Within r²SCAN+rVV10, trigonal ScGe₂GaTe₅ [P3m1] is found to have a volume of 27.5 Å³ per atom.

rhombohedral PdAuAl₄ [R-3m] was studied in PET-OMAD-S (machine-learned potential), where its volume equals 17.5 Å³ per atom.